{"formula": "aqueous reaction of [Cu(H2O)4]⁺ with C3H4N2 to form [Cu(C3H4N2)(H2O)2]⁺ and 2 H2O", "case": "ligand, in any protonation state: imidazole", "xc": "ωB97M-V/C-PCM//B3LYP-D4 with no outer waters", "remark": "the same calculation in ωB97M-V/SMD missed its lab check", "lg K for complex formation at 25 °C": 6.9}
{"formula": "clean Ir(111)", "case": "Si atom (bonded to 2 F, and to 2 Ir of the surface) of intact adsorbed SiF2, coverage 0.98 per nm²", "xc": "RPBE ΔSCF on r2SCAN+rVV10 geometries", "remark": "its lab check passed, but had no case like this", "binding energy of the Si 2p3/2 photoemission line (zero at the Fermi level, calibrated using one measured line) [eV]": 100.58}
{"formula": "isolated neutral Ga–Kr diatomic system", "case": "lowest electronic state found, classical scattering by the repulsive part of the potential, Ga striking Kr at rest, by laboratory energy", "xc": "scalar-relativistic r2SCAN", "remark": "not checked against measurements", "nuclear stopping cross section per target atom at a projectile energy of 183 eV [eV Å²]": 378, "nuclear stopping cross section per target atom at a projectile energy of 550 eV [eV Å²]": 682, "nuclear stopping cross section per target atom at a projectile energy of 1832 eV [eV Å²]": 1260, "nuclear stopping cross section per target atom at a projectile energy of 5496 eV [eV Å²]": 1970}
{"formula": "gas-phase dissociative ionization e⁻ + SiCl3(NEt2) → SiCl2(NEt2) + Cl⁺ + 2 e⁻", "xc": "B2GP-PLYP-D3(BJ)//ωB97X-D3(BJ)", "remark": "not checked against measurements", "thermochemical threshold at 0 K [eV]": 17.56}
{"formula": "freestanding ZrO2 membrane with (100) faces and 6 cation layers, derived from the antipolar orthorhombic Pbca polymorph", "case": "indexed on a 10.1 × 5.3 × 5.1 Å cell, with 1 HCl taken up on each face per 27 Å² cell", "xc": "LDA on r2SCAN+rVV10 geometries", "remark": "not checked against measurements", "surface energy σ (mean of both faces, relative to the crystal and free HCl at 0 K) [J/m2]": 0.57, "energy measured from the monoclinic (P21/c) bulk and a reservoir of free HCl at 0 K [meV per cation]": 186.6, "ΔE_bulk of the parent phase relative to the m-phase (P21/c) [meV per cation]": 26.4, "ΔE per adsorbed HCl with respect to the clean film (negative when adsorption is favored) [eV]": -2.295}
{"formula": "V_O with 2 added H near the a-HfO2/a-InGaZn4O7 interface", "case": "1.8 Å into the amorphous InGaZn4O7 from interface 1", "xc": "TASK", "remark": "one site in one model; a metastable level in HSE06; the glass itself may hold the carrier; the same calculation in HSE06 missed its lab check", "trap energy ET − EV for the +1/0 transition, with respect to the a-InGaZn4O7 valence band [eV]": 1.97}
{"formula": "Si2* → 2 Si* on Ru(0001)", "xc": "optB88-vdW//rev-vdW-DF2", "remark": "not checked against measurements; an adsorbate's atoms are at most weakly bonded to each other", "reaction energy with each species adsorbed separately [eV]": -0.18}
{"formula": "monoclinic indium gallium zinc oxide (InGaZnO4)", "sg": "P2/m", "case": "complex of an O-site vacancy and a substitutional Al impurity at the Zn site, with its cations ordered, on the O site with 3 In + 1 Zn neighbours at a mean 2.12 Å, net spin 1 μB at charge +2 and 0 μB at charge +1, in a metastable form at charge +1", "xc": "DD-r2SCAN", "remark": "one charge is never the lowest (negative U); the pair isn't bound at some charges; such values missed their lab check", "vertical transition energy for radiative electron capture, initial charge state +2 [eV]": 0.17, "E_abs for electron photoemission to the conduction band from q = +1 (vertical) [eV]": 1.97, "vertical emission energy for radiative capture of a hole by the defect in charge state +1 [eV]": 2.11, "vertical optical ionization energy, hole to the valence band, initial charge state +2 [eV]": 3.91}
{"formula": "low-cristobalite SiO2(101) (single-silanol coverage: 4.9 nm⁻²)", "case": "band of the O-H stretch of OH bonded to Si (one mode per cell) at the reacting site after the step O-H* + Mo(NtBu)2(NMe2)2 → O-Mo(NtBu)2(NMe2)* + HNMe2, 1.6 nm² cell", "xc": "r2SCAN+rVV10", "remark": "such values missed their lab check in r2SCAN+rVV10; the product may have lower forms", "ω_harm [cm-1]": 3776, "Morse-estimated fundamental ν01 [cm-1]": 3586, "harmonic band position after H → D exchange [cm-1]": 2750}
{"formula": "wurtzite-structure AlN with an overall cation-site La fraction of 8.33% and the dopants placed only in every other basal plane", "case": "stress-free, Al44La4N48 cell, single domain", "xc": "r2SCAN+rVV10", "remark": "this method missed its lab check", "33 component of the piezoelectric strain tensor d [pm/V]": 4.7, "31 component of the piezoelectric strain tensor d [pm/V]": -2.2, "15 component of the piezoelectric strain tensor d [pm/V]": -5.2, "clamped-film piezoelectric coefficient d33,f along c [pm/V]": 3.50}
{"formula": "the aqueous cleavage of the Si-As bond of SiH2(OH)-AsH2 (a cluster model of arsenic-doped silicon) by OH⁻", "case": "3 further explicit waters, etchant at 1 mol/L, associative path", "xc": "LC-ωPBE-D3(BJ)/SMD//B3LYP-D4", "remark": "this method missed its lab check", "ΔG of the reactant complex vs. separated reactants (25 °C) [kJ/mol]": -8.7, "G(TS1) − G(separated reactants) for Si–O bond formation with H transfer at 25 °C [kJ/mol]": 45.6, "relative Gibbs energy of intermediate 1 (adduct, 25 °C, separated reactants = 0) [kJ/mol]": 7.8, "second-intermediate free energy referenced to the free reactants (bond broken, entering group bonded to the centre, 25 °C) [kJ/mol]": -26.3, "TS3 free energy referenced to the free reactants (H transfer, 25 °C) [kJ/mol]": -8.5, "G(product complex) − G(separated reactants) at 25 °C [kJ/mol]": -65.6}
{"formula": "amorphous InGaZnO_x (In/Ga/Zn molar ratio 1/1/4)", "case": "Zn atom (bonded to 5 O at 1.89 to 2.36 Å), defect-free, quenched sample 1", "xc": "DFT (r2SCAN)", "remark": "such values missed their lab check; a learned potential made the glass; the sign means little, as η is near 1", "⁶⁷Zn quadrupole coupling constant (C_Q) [MHz]": -30.4, "ηQ": 0.97}
{"formula": "CH3CH(CH3)NCHCHNH/NiSi(111) with mixed Ni/Si termination", "xc": "detailed balance with unit sticking on optB88-vdW//rev-vdW-DF2", "remark": "the same calculation in rev-vdW-DF2 missed its lab check on binding energies; the surface itself rearranges", "log10 k_des (s⁻¹) at 200 °C": -16.9, "log10 k_des (s⁻¹) at 300 °C": -10.4, "log10 k_des (s⁻¹) at 400 °C": -5.9}
{"formula": "gas-phase dissociative ionization e⁻ + Cu(NEt2) → Cu + NEt2⁺ (rearranged) + 2 e⁻", "xc": "PBE0-D3(BJ)//ωB97X-D3(BJ)", "remark": "not checked against measurements", "thermochemical threshold at 0 K [eV]": 6.97}
{"formula": "gas-phase reaction CH3NC(CH3)NCH2 → CH3CNCH3 + CH2N", "xc": "a collision-limit estimate on r2SCAN-D4//PBE0-D3(BJ) with Lindemann falloff", "remark": "not checked against measurements", "upper bound on the rate constant as log10(k/s⁻¹), 300 °C, 100 Pa N2": -7.0}
{"formula": "fluorinated m-HfO2(-111) with 18.3 F/nm²", "case": "ligand transfer F* + HCOOH → HCOO* + HF, which hands HCOO to a top Hf atom (originally bonded to 5 F and 3 O), 1.31 nm² cell", "xc": "r2SCAN+rVV10", "remark": "not checked against measurements; the product has a lower form; the starting site has a lower form; the surface is metastable, as it has a lower form", "ΔE_rxn (separated reactants → separated products) [eV]": 0.52, "product desorption energy [eV]": 0.50}